Simulation summary

Pt in Fm-3m, #225, vanadium on a platinum site at a coherent twin boundary (CTB) on (111) / r²SCAN / magnetic moment of V (far from the fault): 0.83 μB